Calculated properties

Br6 Ga1 Pd1 (P1̄) was studied in PET-MAD-S 1.6 (machine-learned potential) (remark: doubtful), where its bulk modulus equals 31 GPa.